Calculated properties

At the r²SCAN level, Ge2 Ni6 Y3 (No. 229) shows a number of 4p electrons per germanium atom in filled states of 3.2 and a Ge 4p-band center vs. EF (occupied states) of -3.72 eV.
At the r²SCAN level, Hf1 Mo1 Pd1 Ti1 (No. 99) shows a formation energy of -0.4 eV atom⁻¹.
At the r²SCAN level, Zr2WIn (P4/mmm) shows a distance between the nearest zirconium and tungsten atoms of 2.90 Å and a distance between the nearest zirconium and indium atoms of 3.08 Å.
According to r2SCAN+rVV10, C6H15N3OP2 (P-3) has an energy separation ΔE to the next valence band of 0.00 eV.